Computed values

Crystal	Symmetry	Theory	Bulk modulus [GPa]
NiIn₂	Fm3̄m	SevenNet-l3i5 (machine-learned potential)	77
Nb2TaRh	P4/mmm	HSE06	219
ZrTiGe	I4/mmm	SevenNet-l3i5 (machine-learned potential)	123
Rh₂Ga₂Sn	P3̄m1	PET-OMat-S (machine-learned potential)	119